r²SCAN predicts that orthorhombic BaSrHf2O6 (barium strontium hafnium oxide) (space group Pmm2) has an E_form of -3.64 eV atom⁻¹.